{"compound": "zinc blende AlN with Mg on 8.33% of the cation sites and Hf on 8.33% of the cation sites", "system": "stress-free, one quasi-random Al40Mg4Hf4N48 cell", "method": "DFT-PBEsol", "remark": "not checked against measurements", "unit-cell edge length a [Å]": 4.448}
{"compound": "ZrO₂ with the monoclinic P21/c structure and dual cation substitution by Al (12.5%) and W (6.25%)", "system": "zero pressure, one Zr₂₆Al₄W₂O₆₄ SQS", "method": "DFT (LDA)", "remark": "not checked against measurements", "smallest pseudocubic lattice constant [Å]": 5.038, "median of the three pseudocubic lattice parameters [Å]": 5.087, "length of the longest pseudocubic cell edge [Å]": 5.251}
{"compound": "orthorhombic NiSi", "space_group": "Pnma, orthorhombic", "system": "nickel-site molybdenum", "method": "DFT (r2SCAN)", "remark": "not checked against measurements", "V_rel [Å^3]": 8.9, "formation energy sensitivity to equibiaxial tensile strain in the (001) plane, ∂E_form/∂ε [meV/%]": -50, "slope of defect formation energy vs. axial tensile strain, uniaxial stress in the [100] direction [meV/%]": -75}
{"compound": "beta-Si₃N₄ (0001) surface bearing 6.0 NH₂ and 6.0 NH per nm²", "system": "etch step (*N)SiF3 + H2O(g) → *NH + SiF3(OH)(g) (H2O breaking the last Si-N back bond; once the site has reacted with 2 HF; the site also has a dative bond), 1.50 nm² slab cell", "method": "rev-vdW-DF2//r2SCAN+rVV10", "remark": "r2SCAN+rVV10 missed its lab check on barriers; the reference surface relaxed to a lower form", "barrier height measured from the adsorbed state [eV]": 1.07, "TS energy relative to separated reactants [eV]": 0.57, "reverse barrier from the adsorbed products [eV]": 1.52}
{"compound": "reaction Cu(acac)2* → Cu(acac)* + acac* on Al-terminated θ-CuAl2(001)", "system": "acac: acetylacetonate", "method": "optB88-vdW//rev-vdW-DF2", "remark": "this method puts whole depositions too far uphill; a bond is so stretched that an adsorbate may be little more than its pieces; the surface itself rearranges", "Δ_rE for separately adsorbed species [eV]": -1.86}
{"compound": "a Ge dangling bond (backed by three Ge) near the interface of nitrided GeO2 on Ge(001)", "system": "0.9 Å into the Ge from interface 1, Fermi level at the VBM of Ge, against H2 molecules", "method": "DFT (r2SCAN)", "remark": "one site in one model; not checked against measurements", "E_f from the H-passivated site, q = 0 [eV]": 0.71, "E_f from the H-passivated site, q = -1 [eV]": 0.53}
{"compound": "cubic GaP", "system": "complex of a gallium-site vacancy and a phosphorus-site vacancy, charge +2, spin 1, about Cs symmetry, nucleus: P with 4 Ga at 2.36 to 2.37 Å, 3.87 Å from the atom with the most spin", "method": "DD-PBE0 on HSE06 geometries", "spin density integrated over the atom's Voronoi cell [electrons]": 0.039}
{"compound": "reaction O2* → 2 O* on N-terminated ε-TaN(10-11)", "method": "harmonic transition-state theory on rev-vdW-DF2", "remark": "this method missed its lab check on barriers; probably too high; it probably has a faster way to split; no saddle, as the path falls straight to the products; a reactant or product has no intact minimum", "300 °C reverse rate constant per site at unit coverages, log10(k/s⁻¹)": -25.7}
{"compound": "monoclinic HfO2", "space_group": "P21/c", "system": "Ni on Hf's site, charge 0, spin 1, about C1 symmetry, nucleus: Ni with 6 O at 1.86 to 2.18 Å, part of the defect and with the most spin", "method": "PBEsol on HSE06 geometries", "remark": "the ground state is unsure; not a gapped ground state in this method", "spin density integrated over the atom's Voronoi cell [electrons]": 0.918}
{"compound": "dissociation of adsorbed CCN into adsorbed C2 and an adsorbed N atom on Si-terminated PtSi(011) (axes b < a < c)", "method": "r2SCAN+rVV10//rev-vdW-DF2", "remark": "the same calculation in rev-vdW-DF2 missed its lab check; the surface itself rearranges", "E_TS − E_IS, with the adsorbed reactant as initial state [eV]": 3.45}
{"compound": "the gas-phase dissociative ionization e⁻ + GaF3(NCMe) → GaF2(NCMe)⁺ + F + 2 e⁻", "system": "NCMe: acetonitrile", "method": "B2GP-PLYP-D3(BJ)//ωB97X-D3(BJ)", "remark": "not checked against measurements", "thermodynamic energy threshold E_thr at 0 K [eV]": 12.38}
{"compound": "tetragonal (P42/nmc) ZrO2 with Y on 6.25% of the cation sites, Ge on 3.12% of the cation sites and compensating vacancies on 1.56% of the O sites", "system": "stress-free, one quasi-random Zr29Y2GeO63 cell", "method": "DFT-PBEsol", "remark": "the same calculation in r2SCAN+rVV10 missed its lab check", "ε_r^S (static, mean)": 36.5, "smallest eigenvalue of the static ε_r tensor at zero strain change": 23.6, "intermediate principal static κ at fixed strain": 40.6, "largest principal low-frequency dielectric constant, clamped (fixed strain)": 45.4}
{"compound": "gaseous AsMe2(NCO)", "system": "name: (isocyanato)dimethylarsine", "method": "binary-encounter-Bethe (BEB) theory on Hartree-Fock orbitals with an ωB97M-V threshold", "remark": "not checked against measurements", "total EI cross section (10 eV) [Å²]": 0.159, "total EI cross section (12 eV) [Å²]": 0.595, "total EI cross section (15 eV) [Å²]": 1.60, "total EI cross section (20 eV) [Å²]": 4.21, "total EI cross section (30 eV) [Å²]": 8.48, "total EI cross section (50 eV) [Å²]": 12.2}
{"compound": "an O vacancy in a stack of monoclinic HfO2(010) between TiN(001) electrodes", "system": "4.4 Å from the electrode's outer plane at interface 2, in the monoclinic HfO2, at a site bonded to 4 Hf, 9.4×10¹³ per cm²", "method": "DFT (r2SCAN)", "remark": "one site in one model; only its sign was checked against measurements", "ΔΦ_e, positive for increasing effective work function [eV]": 0.02}
{"compound": "rutile-phase TiO₂ containing 2 Y in place of Ti and 1 vacant O site per 24 formula units", "system": "most stable configuration found, fully relaxed cell, P1 symmetry", "method": "HSE06 on r2SCAN+rVV10 geometries", "remark": "not checked against measurements; the rutile cell can't hold a distortion that may lower it", "calculated VBM–CBM gap [eV]": 3.72}
{"compound": "the reaction BN* → B* + N* on Ru(10-15)", "method": "r2SCAN+rVV10//rev-vdW-DF2", "remark": "the same calculation in rev-vdW-DF2 missed its lab check", "E_TS − E_IS, with the adsorbed reactant as initial state [eV]": 1.54}
{"compound": "melt-quenched amorphous InGaZnO₄ (quench rate 3 K/ps)", "system": "Ga atom (with a share of the trapped electrons; neighbours O at 1.88, 1.94 and 1.97 Å; nearest metal Zn at 2.44 Å; 1.76 Å from the defect) at an O vacancy (charge 0; the missing O was bonded to 1 In, 1 Ga and 2 Zn; nearest metals Zn at 1.7 Å, Ga at 1.8 Å, Zn at 2.3 Å, In at 2.4 Å and Zn at 2.9 Å)", "method": "r2SCAN ΔSCF", "remark": "not checked against measurements; a learned potential made the glass", "Ga 2p BE shift vs. mean Ga BE of the defect-free film [eV]": -0.19}
{"compound": "Al", "space_group": "Fm-3m", "system": "free-standing 0.55 nm diameter [100] nanowire, 6 atoms per repeat", "method": "PBEsol on rescaled r2SCAN geometries", "remark": "partly reconstructed from the ideal cut", "N(E_F) [states/(eV atom)]": 0.354}
{"compound": "gaseous BaO", "system": "name: barium monoxide", "method": "PBE0-D3(BJ)//ωB97X-D3(BJ)", "remark": "not checked against measurements", "vertical IE [eV]": 6.79, "adiabatic ionization energy [eV]": 6.62, "vertical electron affinity [eV]": 0.41, "adiabatic electron affinity EA_ad [eV]": 0.44, "anion vertical detachment energy [eV]": 0.45}
{"compound": "single Ne atom on a pristine freestanding 1H-MoS₂ monolayer", "system": "at the vdW adsorption minimum", "method": "HSE06-D3(BJ) on r2SCAN+rVV10 geometries", "calculated Γ-point energy gap E_g in a supercell with 81 sheet atoms [eV]": 2.17}
{"compound": "neutral Kr atom interacting with a neutral Hf atom in vacuum", "system": "lowest state found, V(r)/(Z_1Z_2e²/4πε_0r)", "method": "scalar-relativistic r2SCAN", "remark": "not checked against measurements", "screening function at an interatomic distance of 0.8 Å": 0.0115, "screening function at an interatomic distance of 0.9 Å": 0.00809, "screening function at an interatomic distance of 1 Å": 0.00576}
{"compound": "first transition state in the aqueous oxidation of the Si-P bond of SiH2(OH)-PH2 (a cluster model of phosphorus-doped silicon) by HO2⁻", "system": "3 further explicit waters, etchant at 1 mol/L, multistep oxidation; at this point: Si-O forms", "method": "B3LYP-D4/C-PCM", "distance between the central Si and the leaving P [Å]": 2.269, "absolute value of the imaginary frequency [cm^-1]": 62, "incipient Si–O bond length [Å]": 2.508, "∠(forming bond, bond to LG) [deg]": 78}
{"compound": "Mo(110) surface with a 1/2 ML (2×1) oxygen overlayer in threefold sites", "system": "surface Mo atom (bonded to O and 10 Mo, and to O of the adsorbate; 1.1 Å below the adsorbate-free surface's top heavy atom) beside reacted AlMe2(OiPr) (split into C4H10AlO (on Mo and O) and CH3 (on Mo)), θ = 0.89 nm⁻²", "method": "r2SCAN+rVV10", "remark": "other products may be lower", "r(Mo-O) [Å]": 2.37, "minimum Mo–Mo bond length [Å]": 2.54, "longest Mo–Mo bond length [Å]": 3.26, "Mo(surface)-O(adsorbate) bond distance [Å]": 2.27}
{"compound": "gaseous LaF2⁺", "system": "singlet, cation of: lanthanum difluoride", "method": "ωB97X-D3(BJ)", "ZPE correction [eV]": 0.083}